Crystal & Space group & System & Functional & Remark & Result \\
\hline
C$_{14}$H$_{10}$Br$_{2}$ & P2$_{1}$/c & pressure: 1 GPa & r²SCAN & - & direction-averaged hole mass m$_{h}$ (harmonic mean) 5.580 m0 \\
C$_{6}$H$_{4}$F$_{4}$Br$_{2}$P$_{2}$ & P$\bar{1}$ & - & r²SCAN+D3(BJ)-ATM & - & direction-averaged hole mass m$_{h}$ (harmonic mean) 2.535 m0 \\
Cd$_{6}$S$_{2}$Se$_{3}$Te & Pm & - & PBEsol+D3 & - & direction-averaged hole mass m$_{h}$ (harmonic mean) 0.194 m0 \\
Cu2ZnZrSSe3 & P1 & - & mBJ & - & direction-averaged hole mass m$_{h}$ (harmonic mean) 0.838 m0 \\
K$_{2}$CP$_{2}$ & C2/m & - & optB88-vdW & - & direction-averaged hole mass m$_{h}$ (harmonic mean) 1.270 m0 \\
Rb$_{2}$TeCl$_{4}$Br$_{2}$ & I4/mmm & under uniaxial strain of +1.6% in the [110] direction, other dimensions fixed & GGA-PBEsol & - & direction-averaged hole mass m$_{h}$ (harmonic mean) 1.249 m0; strain energy -0.046 meV atom⁻¹; longitudinal stress in uniaxial tension (+) or compression (−) 0.309 GPa \\
C$_{6}$H$_{4}$ClNO & P2$_{1}$ & biaxially strained by -2% in the (100) plane & r²SCAN+D3(BJ) & doubtful & direction-averaged hole mass m$_{h}$ (harmonic mean) 2.723 m0 \\
W$_{4}$Se$_{5}$O$_{3}$ & Cm & - & rev-vdW-DF2 & - & direction-averaged hole mass m$_{h}$ (harmonic mean) 0.790 m0 \\
C2H4Se2 & Pna21 & - & PBEsol+D3(BJ) & - & direction-averaged hole mass m$_{h}$ (harmonic mean) 2.096 m0 \\
KNbO3 & P4mm & -1% biaxial strain in the (110) plane & HSE & doubtful & direction-averaged hole mass m$_{h}$ (harmonic mean) 1.400 m0 \\
C$_{2}$N$_{2}$Se$_{3}$ & Pnma & pressure: 3 GPa & r²SCAN+D4 & doubtful & direction-averaged hole mass m$_{h}$ (harmonic mean) 1.738 m0 \\
strontium orthogermanate (Sr$_{2}$GeO$_{4}$) & Fddd & under uniaxial strain of +0.8% in the [100] direction & r²SCAN & doubtful & direction-averaged hole mass m$_{h}$ (harmonic mean) 1.907 m0 \\
Ti$_{3}$Pt$_{2}$NiSi$_{3}$ & P3m1 & under uniaxial strain of +2% in the [11$\bar{2}$0] direction, other dimensions fixed & GGA-PBEsol & doubtful & direction-averaged hole mass m$_{h}$ (harmonic mean) 1.648 m0 \\
KInP$_{2}$S$_{7}$ & C2 & - & DFT-LDA & doubtful & direction-averaged hole mass m$_{h}$ (harmonic mean) 1.139 m0 \\
ZnN$_{2}$O$_{6}$ & Pa$\bar{3}$ & under uniaxial strain of -1.6% in the [110] direction & GGA-PBEsol & - & direction-averaged hole mass m$_{h}$ (harmonic mean) 3.420 m0; strain energy 0.481 meV atom⁻¹; longitudinal stress in uniaxial tension (+) or compression (−) -0.598 GPa \\
ZnHfSe$_{3}$ & R$\bar{3}$ & pressure: 6 GPa & r²SCAN & - & direction-averaged hole mass m$_{h}$ (harmonic mean) 0.382 m0 \\
C$_{7}$H$_{5}$Bi & Pc & - & r²SCAN+rVV10 & - & direction-averaged hole mass m$_{h}$ (harmonic mean) 0.574 m0 \\
CsKCuBrCl6 & P42/mmc & - & GGA-PBEsol & - & direction-averaged hole mass m$_{h}$ (harmonic mean) 0.414 m0; energy relative to the I$\bar{4}$m2 ordering -0.277 meV atom⁻¹ \\
C$_{10}$H$_{10}$Cl$_{2}$HgN$_{6}$O$_{2}$ & P$\bar{1}$ & pressure: 3 GPa & r²SCAN+rVV10 & - & direction-averaged hole mass m$_{h}$ (harmonic mean) 1.399 m0 \\
Cs$_{2}$SrSnGeTe$_{4}$ & Cm & - & AM05 & - & direction-averaged hole mass m$_{h}$ (harmonic mean) 0.508 m0 \\
SnGeSi$_{2}$O$_{8}$ & P3 & - & r²SCAN & - & direction-averaged hole mass m$_{h}$ (harmonic mean) 2.545 m0 \\
Ga2Se2Te & I41md & +0.75% biaxial strain in the (001) plane & DFT-LDA & - & direction-averaged hole mass m$_{h}$ (harmonic mean) 0.357 m0; strain energy 0.650 meV atom⁻¹; mean biaxial stress (tension positive) 0.489 GPa \\
C$_{2}$H$_{6}$Hg & P2$_{1}$/c & strained +3.38% in shear between [001] and [010] & r²SCAN+D3(BJ)-ATM & doubtful & direction-averaged hole mass m$_{h}$ (harmonic mean) 1.280 m0 \\
SrAl2O4 & P21 & -1.5% biaxial strain in the (100) plane, other dimensions held & r²SCAN & doubtful & direction-averaged hole mass m$_{h}$ (harmonic mean) 6.554 m0 \\